First-principles data

1. CeScSb (space group I4/mmm), (001) surface, 8.1 Å film: r2SCAN calculated bandgap energy 0.00 eV
2. (100)-oriented Cs2HfCl4Br2 surface (space group C2/m), 12.7 Å slab: r2SCAN+SOC E_vac − E_CBM 2.24 eV
3. HgTeCl (space group P-1), ultrathin sheet, 3 monolayers: r2SCAN+D3(BJ) hole eff. mass (directional harmonic avg.) 0.268 m0
4. PtCu6 (space group I4/mmm), neutral C in an interstitial position (C_i), 35-site supercell: HSE06 density of states N(E) averaged over approximately EF ± 0.4 eV 0.229 states/eV per atom
5. Hf2SeS3 (space group Pm): HSE06+D3(BJ) excess enthalpy over a mechanical mixture of R-3m HfS2 and R-3m HfSe2 2.308 meV per atom
6. SiGe (space group P-6m2), As substitutional on Ge (AsGe) (site 1 of 3), substitution level 1/24: LAK (remark: doubtful: the moment doesn't fit the electron count, so bands are partly filled on this k-mesh) total spin magnetic moment of the cell 0.556 Bohr magnetons, largest single-site spin moment (m_max) 0.025 Bohr magnetons
7. copper germanium selenide (Cu2GeSe3) (space group P31m), Bi substitutional on Ge (BiGe), substitution level 1/6: PBEsol+D3(BJ) density of states N(E) averaged over approximately EF ± 0.4 eV 0.396 states/eV per atom
8. (110)-oriented ScSbSe surface (space group P4/nmm), 13.4 Å slab: HSE06 (remark: doubtful) density of states N(E) averaged over approximately EF ± 0.2 eV 0.402 states/eV per atom
9. RhPt3Zn4 (space group P4/mmm): OFR2 density of states N(E) averaged over approximately EF ± 0.4 eV 0.259 states/eV per atom
10. Ga2Te5 (space group I4/m), Ta substituting for Ga, 1 in 8: r2SCAN lattice constant a 8.150 Å, c 6.967 Å, average of the 4 shortest interatomic distances from the doping site 2.714 Å, relative change in volume per atom 1.001 %
11. (100)-oriented CdZnO2 surface (space group Pna21), 14.7 Å slab: PBEsol surface formation energy 0.86 J/m2
12. Fe3AlSi2 (space group P6/mmm): PBEsol net magnetization 0.67 μB/atom
13. Y4Ir2Pd (space group R-3m): OFR2 (remark: doubtful: it includes the strain energy of another functional's geometry) formation energy per atom -0.85 eV atom⁻¹
14. (110)-oriented Y4Au3Zn surface (space group P4/mmm), 12.6 Å slab: HSE12s workfunction 3.43 eV
15. gallium monoselenide (GaSe), ultrathin sheet: HSE06 E_vac − E_CBM 3.28 eV
16. BaSb2B2O7 (space group R32): PBEsol V/N 13.7 Å^3/atom
17. EuPt2Si2 (space group Fmmm): BEEF-vdW density of states N(E) averaged over approximately EF ± 0.4 eV 1.335 states/eV per atom, largest single-site spin moment (m_max) 6.496 Bohr magnetons
18. In2PbF4 (space group I4/mmm), ultrathin sheet, 4 monolayers: LDA ionization potential 4.75 eV
19. (100)-oriented Au2Ag2SnBi surface (space group I4mm), 6.2 Å slab: HSE06 (remark: doubtful) workfunction 4.15 eV
20. NbWMo2 (space group F-43m): HISS density of states N(E) averaged over approximately EF ± 0.2 eV 0.326 states/eV per atom, average Fermi velocity 9.364 10⁵ m/s
21. Sc3Hf2ZrN6 (space group C2/m), neutral Sc vacancy (site 1 of 2), 36-atom cell: r2SCAN average displacement of first-nearest-neighbor atoms away from the defect site 0.111 Å, largest displacement magnitude among host-lattice atoms 0.120 Å
22. ScTiGe4, (010) slab, ≈9-Å-thick layer with the outermost Sc substituted by La, indices in the ordered crystal's lattice basis: PBEsol net magnetization 0.01 μB/atom
23. HgB2SnO6 (space group R-3), neutral vacant B site (VB), 40-site supercell: HSE06 (remark: doubtful) calculated max. energy gap near EF 1.998 eV
24. BaSrRu2O6 (space group P63/mmc): SevenNet-l3i5 (machine-learned potential) V/N 13.6 Å^3/atom